DFT results

[r2SCAN] Cu2Th3BaGe4 [#166]: energy above the lowest-energy combination of other phases = 0 meV/atom
[LDA] C-face 3C-SiC(111) terminated with 2/3 ML CN and 1/3 ML As (remark: counted from the hydrogen-terminated face): change in surface stress (Δf) = -6.45 N/m